The (100) face of LiNb7O12 (space group P21/c) was studied in r2SCAN, where its surface energy equals 1.36 J/m2.
The (10-1) surface of Ca2Sn2As3P (space group C2) was studied in r²SCAN+rVV10 (remark: perhaps lowered by a distortion), where its surface energy equals 0.68 J/m2.
The (100) face of Rb2Zn5As4 (space group Cmcm) was studied in r2SCAN, where its surface energy equals 0.36 J/m2.
Within LDA, the (10-10) face of Zr2InN MAX phase is found to have a surface energy of 1.73 J/m2.